Simulation summary

Formula, Symmetry, Theory, Density [g/cm³], Cohesive energy [eV/atom]
CsBaBiTeO6, P4/nmm, r²SCAN, 7.22, 4.23